DFT results

When the reaction O-SiMe3* + ZrCp(NMe2)3 → O-Zr(C5H5)(NMe2)2* + SiMe3(NMe2) (inhibitor's displacement; following O-H* + SiMe3(NMe2) → O-SiMe3* + HNMe2; the grafted Si is bonded to one O of the surface) on α-cristobalite SiO2(101) with 4.9 single Si-OH groups per nm² (1.63 nm² cell) is calculated with r2SCAN+rVV10 (remark: not checked against measurements; includes a rearrangement after desorption), the ΔE_des of the gaseous product is -0.89 eV.